Q: What does r2SCAN+D3(BJ) give for arsenic substituting for sulfur (As$_\text{S}$) (site 1 of 3) in LiBa$_{2}$GaS$_{4}$ (space group No. 11) (1 in 16)?
A: The net μ$_{spin}$ per cell is 1 Bohr magnetons and the max. atomic spin moment m$_{s}$ is 0.403 Bohr magnetons.

Task: estimate the r2SCAN+D4 result for a substitutional selenium dopant (Se$_\text{At}$) in a sheet of At (1 in 32).
Answer: net μ$_{spin}$ per cell 1 Bohr magnetons and max. atomic spin moment m$_{s}$ 0.339 Bohr magnetons

Task: estimate the r²SCAN result for Ga substituting for S in Ag2SO3 (space group P21/c) (1 in 8).
Answer: net μ$_{spin}$ per cell 1 Bohr magnetons and max. atomic spin moment m$_{s}$ 0.245 Bohr magnetons

Task: estimate the r²SCAN result for F substituting for O (site 1 of 4) in Sc2PbZrO6 (space group Pmn21) (1 in 24).
Answer: net μ$_{spin}$ per cell 1 Bohr magnetons and max. atomic spin moment m$_{s}$ 0.197 Bohr magnetons

Q: What does BLYP give for a neutral missing zinc atom (v$_\text{Zn}$) (3-fold site) in LaZn$_{3}$N$_{3}$ (space group No. 194) (42-atom cell) (remark: doubtful: the moment doesn't fit the electron count, so bands are partly filled on this k-mesh)?
A: The net μ$_{spin}$ per cell is 1.785 Bohr magnetons and the max. atomic spin moment m$_{s}$ is 0.486 Bohr magnetons.

Task: estimate the HSE result for bromine substituting for oxygen (Br$_\text{O}$) in B1 SrO (1 in 16) (remark: doubtful).
Answer: net μ$_{spin}$ per cell 0.000 Bohr magnetons and max. atomic spin moment m$_{s}$ 0.000 Bohr magnetons

Q: What does WC give for Ge substituting for O (site 1 of 3) in Sr2SnO4 (space group P42/ncm) (1 in 16) (remark: doubtful)?
A: The net μ$_{spin}$ per cell is 0.375 Bohr magnetons and the max. atomic spin moment m$_{s}$ is 0.312 Bohr magnetons.

Q: What does GGA-PBEsol give for the neutral barium self-interstitial (Ba$_\text{i}$) in K$_{2}$BaThS$_{4}$ (space group No. 10) (32-atom cell) (remark: doubtful)?
A: The net μ$_{spin}$ per cell is 0.498 Bohr magnetons and the max. atomic spin moment m$_{s}$ is 0.045 Bohr magnetons.